Y2RuGa6 (space group P-3m1, no. 164) / r2SCAN / formation energy from the elements -0.56 eV atom⁻¹
La2MgPt3P4 (space group P-4m2, no. 115) / r2SCAN / resistivity–mean free path product along the worst axis 44.8 ×10⁻¹⁶ Ω m²
CaAg5 (space group P6/mmm, no. 191) / r2SCAN / minimum Ag–Ag interatomic distance 2.79 Å / closest Ca–Ag contact distance 3.22 Å
Nb3Sb2S6 (space group P63/mcm) / r2SCAN / ωp 2.45 eV / root mean square (RMS) electron velocity on the Fermi surface 3.71 ×10⁵ m/s / ρλ 32.3 ×10⁻¹⁶ Ω m² / lowest plasma frequency ωp 2.17 eV / Drude plasma energy (maximum over directions) 2.57 eV / resistivity scaling figure of merit ρλ for the best axis 26.4 ×10⁻¹⁶ Ω m²
Ca2Pt7GaP3 (space group I-4m2, no. 119) / r2SCAN / cell volume per atom 16.8 Å³ per atom
Ni7PdPt3 (space group P1) / r2SCAN / 3d-projected electron count per Ni site in the occupied bands 8.8 / occupied Ni 3d band centre relative to EF -2.15 eV / 4d-projected electron count per Pd site in the occupied bands 9.3 / occupied Pd 4d band centre relative to EF -3.53 eV / 5d-projected electron count per Pt site in the occupied bands 9.0 / occupied Pt 5d band centre relative to EF -3.91 eV
Rb2Ge2S5 (space group C2/c, no. 15) / r2SCAN+rVV10 / stiffness matrix element C46 0.8 GPa
Ba3Ag4Ge4 (space group Immm, no. 71) / r2SCAN / ε′(633 nm) 0.56 / ε2 at 633 nm 11